Calculated properties

Ba3Al3As5 in R-3c, No. 167 was studied in r²SCAN+rVV10, where its electron density of states mass equals 5.4 m_e, its effective density of conduction states at 300 K equals 3.2e+20 per cm³, its distance to the next conduction band equals 0.00 eV, its hole mass equals 1.6 m_e, its hole density of states mass equals 2.9 m_e and its effective density of valence states at 300 K equals 1.3e+20 per cm³.
Within r²SCAN+rVV10, Sr4GeI4 in C2/m, No. 12 is found to have an electron density of states mass of 0.60 m_e, an effective density of conduction states at 300 K of 1.2e+19 per cm³, a distance to the next conduction band of 0.69 eV, a hole mass of 0.95 m_e, a hole density of states mass of 2.5 m_e and an effective density of valence states at 300 K of 1e+20 per cm³.
Within r²SCAN+rVV10, Tl2Ag2USe4 in C2/m, No. 12 is found to have an electron density of states mass of 4.7 m_e, an effective density of conduction states at 300 K of 2.6e+20 per cm³, a distance to the next conduction band of its spin of 0.14 eV, a distance to the conduction bottom of the other spin of 0.21 eV, a hole mass of 2.1 m_e and a hole density of states mass of 3.1 m_e.
Cs2KI3 in P-3m1, No. 164 was studied in r²SCAN+rVV10, where its electron density of states mass equals 0.35 m_e, its effective density of conduction states at 300 K equals 5.2e+18 per cm³, its distance to the next conduction band equals 1.07 eV, its hole mass equals 3.4 m_e, its hole density of states mass equals 4.6 m_e and its effective density of valence states at 300 K equals 2.5e+20 per cm³.
SrTeSe2 in P1 was studied in r²SCAN+rVV10, where its electron density of states mass equals 1.2 m_e, its effective density of conduction states at 300 K equals 3.4e+19 per cm³, its distance to the next conduction band equals 0.22 eV, its hole mass equals 0.52 m_e, its hole density of states mass equals 1.3 m_e and its effective density of valence states at 300 K equals 3.8e+19 per cm³.
RbYZnCl6 in P-31c was studied in r²SCAN+rVV10, where its electron density of states mass equals 2.4 m_e, its effective density of conduction states at 300 K equals 9.4e+19 per cm³, its distance to the next conduction band equals 0.00 eV, its hole mass equals 9.4 m_e, its hole density of states mass equals 13 m_e and its effective density of valence states at 300 K equals 1.1e+21 per cm³.
Within DFT-r2SCAN, SmSF in P4/nmm, No. 129 is found to have an electron density of states mass of 0.44 m_e, an effective density of conduction states at 300 K of 7.3e+18 per cm³, a distance to the next conduction band of 1.69 eV, a hole mass of 0.64 m_e, a hole density of states mass of 1.8 m_e and an effective density of valence states at 300 K of 6.3e+19 per cm³.
Rb2CaMnBr6 in R-3, No. 148 was studied in r²SCAN+U+rVV10, where its electron density of states mass equals 6.1 m_e, its effective density of conduction states at 300 K equals 3.8e+20 per cm³, its distance to the next conduction band of its spin equals 0.01 eV, its hole mass equals 14 m_e, its hole density of states mass equals 16 m_e and its effective density of valence states at 300 K equals 1.7e+21 per cm³.
BeCN2 in I-4m2, No. 119 was studied in DFT-r2SCAN, where its electron density of states mass equals 1.7 m_e, its effective density of conduction states at 300 K equals 5.3e+19 per cm³, its distance to the next conduction band equals 1.94 eV, its hole mass equals 0.82 m_e, its hole density of states mass equals 2.7 m_e and its effective density of valence states at 300 K equals 1.1e+20 per cm³.
BiAl2S4 in P4/nnc was studied in DFT-r2SCAN, where its electron density of states mass equals 6.4 m_e, its effective density of conduction states at 300 K equals 4.1e+20 per cm³, its distance to the next conduction band equals 0.00 eV, its hole mass equals 1.3 m_e, its hole density of states mass equals 2.2 m_e and its effective density of valence states at 300 K equals 8.4e+19 per cm³.
Within r²SCAN+U, MgMn3TiO8 in P1, No. 1 is found to have an electron density of states mass of 2.3 m_e, an effective density of conduction states at 300 K of 8.7e+19 per cm³, a distance to the next conduction band of its spin of 0.43 eV, a hole mass of 3.6 m_e, a hole density of states mass of 6.3 m_e and an effective density of valence states at 300 K of 3.9e+20 per cm³.
Cs2CoTeO6 in C2/m, No. 12 was studied in r²SCAN+U, where its electron density of states mass equals 8.3 m_e, its effective density of conduction states at 300 K equals 6e+20 per cm³, its distance to the next conduction band of its spin equals 0.05 eV, its distance to the conduction bottom of the other spin equals 0.06 eV, its hole mass equals 7.1 m_e and its hole density of states mass equals 5.5 m_e.
Within r²SCAN+U, pyrochlore Tm2Mn2O7 is found to have an electron density of states mass of 1.0 m_e, an effective density of conduction states at 300 K of 2.6e+19 per cm³, a distance to the next conduction band of its spin of 0.00 eV, a distance to the conduction bottom of the other spin of 1.22 eV, a hole mass of 1.6 m_e and a hole density of states mass of 4.1 m_e.
Cu2MgSiSe2S2 in C2, No. 5 was studied in DFT-r2SCAN, where its electron density of states mass equals 0.22 m_e, its effective density of conduction states at 300 K equals 2.7e+18 per cm³, its distance to the next conduction band equals 0.40 eV, its hole mass equals 1.2 m_e, its hole density of states mass equals 2.0 m_e and its effective density of valence states at 300 K equals 7e+19 per cm³.
NaMgAlH6 in P4_2nm, No. 102 was studied in DFT-r2SCAN, where its electron density of states mass equals 0.40 m_e, its effective density of conduction states at 300 K equals 6.4e+18 per cm³, its distance to the next conduction band equals 1.23 eV, its hole mass equals 2.2 m_e, its hole density of states mass equals 7.4 m_e and its effective density of valence states at 300 K equals 5e+20 per cm³.
vivianite-type Ni3(PO4)2·8H2O was studied in r²SCAN+U+rVV10, where its electron density of states mass equals 24 m_e, its effective density of conduction states at 300 K equals 3e+21 per cm³, its distance to the next conduction band of its spin equals 0.12 eV, its hole mass equals 12 m_e, its hole mass within layers equals 8.6 m_e and its hole density of states mass equals 11 m_e.